First-principles data

Q: What does SevenNet-l3i5 (machine-learned potential) give for Ge₂Sb₂Se₂Te₃ (Cm)?
A: The formation energy is -0.13 eV/atom.

Q: What does BLYP give for Co2AgCu (Cm) (remark: doubtful: it includes the strain energy of another functional's geometry)?
A: The formation energy is 0.36 eV/atom.

Q: What does r²SCAN give for ordered Sc₀.₂₅Ga₀.₅Al₀.₂₅N (Cm) (remark: doubtful: it includes the strain energy of another functional's geometry)?
A: The formation energy is -0.97 eV/atom.

Task: estimate the optB88-vdW result for AlRe₃ (R3̄m) (remark: doubtful: it includes the strain energy of another functional's geometry).
Answer: formation energy 0.09 eV/atom

Q: What does LAK give for Hg5S4Se (I-4m2)?
A: The formation energy is -0.07 eV/atom.

Q: What does PET-OMat-S (machine-learned potential) give for Li₂InPTe (P4/mmm)?
A: The formation energy is -0.49 eV/atom.

Q: What does PBEsol give for Gd2In (P63/mmc)?
A: The formation energy is -0.43 eV/atom.

As measured, CaSe (Fm-3m) has a formation enthalpy of -88 kcal/mol, or -1.91 eV/atom (298 K).
Q: What does PBE give for rock-salt calcium monoselenide?
A: The formation energy is -2.02 eV/atom.

Q: What does PET-OMat-S (machine-learned potential) give for In₅NP₃As (Cm)?
A: The formation energy is -0.11 eV/atom.

Task: estimate the MACE-MPA-0 (machine-learned potential) result for Ga₃YN₄ (Cm).
Answer: formation energy -0.64 eV/atom

Task: estimate the SevenNet-l3i5 (machine-learned potential) result for ordered Hf₀.₇₅Ti₀.₂₅O₂ (Pmm2).
Answer: formation energy -3.33 eV/atom

Task: estimate the r²SCAN result for silver fluoborate (Cmcm).
Answer: formation energy -2.51 eV/atom

Task: estimate the LDA result for ordered Hf₀.₅Ti₀.₅Si₀.₅Ge₀.₅O₄ (I4̄m2).
Answer: formation energy -3.11 eV/atom

Q: What does PBEsol give for Te₂Ta₂O₉ (Fdd2)?
A: The formation energy is -2.01 eV/atom.

Task: estimate the PBEsol result for La₃CoBr₃ (Pm3̄m) (remark: doubtful: it includes the strain energy of another functional's geometry).
Answer: formation energy -1.18 eV/atom

Task: estimate the AM05 result for PtRh2Ni3Al6 (Pmm2).
Answer: formation energy -0.84 eV/atom

Q: What does r²SCAN give for Sn2Pb2CGe3 (R3m)?
A: The formation energy is 0.49 eV/atom.

When Y2Zr2O7 (Fm-3m) is measured, the formation enthalpy is -985.18 kcal/mol (298 K).
Q: What does r2SCAN+D3(BJ) give for yttrium zirconate (Fd3̄m)?
A: The formation energy is -3.83 eV/atom.

Q: What does r2SCAN+rVV10 give for ordered Mg₀.₇₅Zn₀.₂₅O (R3̄m)?
A: The formation energy is -2.66 eV/atom.

Q: What does PBE give for CoPtGe2Si2 (R-3m) (remark: doubtful: it includes the strain energy of another functional's geometry)?
A: The formation energy is -0.30 eV/atom.

Task: estimate the PBEsol result for LiCdC₁₂ (P6/mmm) (remark: doubtful: it includes the strain energy of another functional's geometry).
Answer: formation energy 0.18 eV/atom

Q: What does PBE give for ZnPbS₂ (P4/mmm)?
A: The formation energy is -0.32 eV/atom.

Q: What does MACE-MPA-0+D3(BJ) (machine-learned potential) give for aluminum orthotantalate (I4₁md)?
A: The formation energy is -3.12 eV/atom.

Q: What does PBEsol give for AgMg4As3 (P-6m2)?
A: The formation energy is -0.21 eV/atom.